First-principles data

We ran DFT-LDA on CdSnGeZnO4 in Pm (remark: doubtful: the cell and its end members may not have kept one structure) and found that its energy of mixing from CdSn2ZnO4 and CdGe2ZnO4 in the Pm structure is 22.97 meV/atom.